{"compound": "W2Mo2SSe7", "space_group": "P3m1", "system": "-1% isotropic strain within the (0001) plane", "method": "GFN1-xTB (tight binding)", "volume [A^3/atom]": 18.7}
{"compound": "Ca8VGe2O14", "space_group": "C2", "method": "PBE+U", "volume [A^3/atom]": 13.4}
{"compound": "TiNbCuAl5", "space_group": "P4/mmm", "method": "PBEsol", "formation energy per atom [eV/atom]": -0.27}
{"compound": "B2 BeCo", "method": "r2SCAN", "remark": "without LO-TO splitting", "top zone-centre optical mode [cm⁻¹]": 548}